With DLPNO-CCSD(T)/CBS//B3LYP-D4 plus ωB97M-V/SMD solvation, we obtain for the aqueous cleavage of the Si-P bond of SiH2(OH)-PH2 (a cluster model of phosphorus-doped silicon) by HF2⁻ with NH4⁺ (associative reaction path, 1 M etchant as a preformed complex, 3 added explicit waters) (remark: this method missed its lab check; the change with temperature is unreliable) a log₁₀(k_TST/s⁻¹) per bond (80 °C, [preassociated etchant] = 1 M) of 1.7.